Compound & Symmetry & Method & Remark & Result \\
\hline
Zn₆HfY₅ & Immm, #71 & r²SCAN & metallic, and in good metals electrons carry most of the heat & Pugh ratio (K/G) 1.79; speed of sound (longitudinal) 4.42 km s⁻¹; transverse elastic wave velocity v_t 2.50 km s⁻¹; average sound speed v_avg 2.78 km s⁻¹; Θ_D 297 K; κ_L,min 0.68 W/mK \\
NpFr₂Br₆ & Fm3̄m, #225 & r2SCAN+rVV10 & - & formation enthalpy -1.92 eV atom⁻¹ \\
GeS & Amm2, #38 & r2SCAN+rVV10 & - & optical dielectric constant (real part, 633 nm) 20; imaginary dielectric function ε_2(633 nm) 7.0 \\
Ba2GeTe4 & Ama2 & r2SCAN+rVV10 shifted to the HSE06 gap & - & refractive index along the a axis at 589 nm 3.28; refractive index n_b at 589 nm 3.15; refractive index n_c at 589 nm 3.32 \\